DFT results

baddeleyite-type hafnium(IV) oxide, Ca_{Hf}–S_{O} complex, charge -1, spin 1/2, on the O site with 3 Hf at a mean 2.08 Å, about C1 symmetry, nucleus: S with 2 O at 2.35 to 2.57 Å, 3 Hf at 2.43 to 2.75 Å and 1 Ca at 2.90 Å, part of the defect and with the most spin
functional: PBEsol on HSE06 geometries
remark: this charge is never the stable one; the isotropic part lacks core polarization
³³S hfcc a_iso: 26.0 MHz
³³S axial hyperfine coupling constant b (where A∥ = a + 2b): 56.3 MHz